Simulation summary

When Hg3MgS3Te (No. 31) is calculated with r²SCAN (remark: without LO-TO splitting), the highest optical phonon frequency at Γ is 339 cm^-1.
We ran HSE03 on ordered Cd0.75Hg0.25S (No. 215) (remark: doubtful: it includes the strain energy of another functional's geometry) and found that its energy of mixing ΔE_mix (reference states: CdS and HgS, both in space group F-43m) is 0.540 meV per atom.
We ran r²SCAN on Zn2Be2MgTe5 (No. 160) and found that its ΔHf is -0.57 eV per atom.
We ran GGA-PBEsol on Bi3YO4Se2 (No. 38) (-1% biaxial strain in the (001) plane) and found that its ΔE vs. the undeformed cell is 2.431 meV per atom and its mean in-plane normal stress in the tension-positive convention is -2.212 GPa.
We ran GGA-PBEsol on Ga2CuAgO4 (No. 187) (-3.6% biaxial strain in the (0001) plane, other dimensions held) (remark: without LO-TO splitting) and found that its highest optical phonon frequency at Γ is 773 cm^-1.
We ran r²SCAN on ordered PbS0.8Te0.2 (No. 166) (-2% biaxial strain in the (11-20) plane) and found that its ΔE vs. the undeformed cell is 7.364 meV per atom and its mean in-plane normal stress in the tension-positive convention is -2.160 GPa.
When CsH2As (No. 5) is calculated with PET-MAD-S 1.6+D3(BJ) (machine-learned potential) (remark: without LO-TO splitting), the highest optical phonon frequency at Γ is 2061 cm^-1.
We ran PET-MAD-S 1.6 (machine-learned potential) on HgMgNa2F6 (No. 146) (+0.5% uniaxial strain along [1-100]) and found that its volume per atom is 13.3 A^3/atom.
When Mn5Si (No. 155) is calculated with WC, the ΔHf is -0.17 eV per atom.
When Cd2Ca3As4 (No. 12) is calculated with GGA-PBEsol, the volume per atom is 23.3 A^3/atom.
When Ag2SrBaGe6 (No. 38) is calculated with GGA-PBEsol, the ΔHf is -0.37 eV per atom.
We ran PET-OMat-S (machine-learned potential) on W2Ti2N3 (No. 139) and found that its min. optical phonon freq. at Γ (imag. as negative) is 76.06 cm^-1.
When PdAlSb (F-43m) is calculated with r²SCAN, the volume per atom is 20.0 A^3/atom.
When SnGaMn (No. 107) is calculated with WC (remark: not the ground state; doubtful: it includes the strain energy of another functional's geometry), the ΔHf is 0.13 eV per atom.
We ran r²SCAN on InSnRbBr4Cl2 (No. 5) and found that its lattice parameter a is 7.121 Å, its b is 12.90 Å, its lattice parameter c is 7.316 Å, its calculated density is 3.511 g/cm^3, its mean nearest-neighbor separation is 2.728 Å and its conventional unit-cell parameter β is 93.05 degrees.
When Be3HgTe4 (No. 38) is calculated with rMGGAC, the theoretical band gap Eg is 1.57 eV.
We ran PET-OMAD-S (machine-learned potential) on Cu3Ge (No. 221) and found that its bulk modulus B is 123 GPa.
We ran GGA-PBEsol on Ag2Ga2SeSTe2 (C2) (+1% biaxial strain in the (001) plane) and found that its min. optical phonon freq. at Γ (imag. as negative) is 28.73 cm^-1.
When Ac2SeSBr2 (No. 115) (+1.5% biaxial strain in the (001) plane) is calculated with GGA-PBEsol, the volume per atom is 32.5 A^3/atom.
We ran HSE06+D3(BJ) on GaSeF (No. 12) and found that its theoretical band gap Eg is 3.08 eV.
We ran GGA-PBEsol on AgPS (No. 62) (+2.4% biaxial strain in the (001) plane) and found that its D(E) averaged from about 0.4 eV below to about 0.4 eV above EF is 0.094 states/eV per atom, its ΔE vs. the undeformed cell is 5.822 meV per atom and its mean in-plane normal stress in the tension-positive convention is 1.857 GPa.
When MgHf3N (Pm-3m) is calculated with GGA-PBEsol, the volume per atom is 17.3 A^3/atom.
We ran GGA-PBEsol on VTaCN (P-6m2) and found that its min. optical phonon freq. at Γ (imag. as negative) is 211.9 cm^-1, its phonon-limited in-plane resistivity ρab at 300 K is 30.39 μΩ-cm, its c-axis resistivity due to electron-phonon scattering at 300 K is 12.02 μΩ-cm, its electron-phonon coupling strength λ is 0.690 and its electronic mean free path at T = 300 K is 4.693 nm.
When AlAgRu4Mo2 (No. 166) is calculated with LDA, the volume per atom is 14.0 A^3/atom.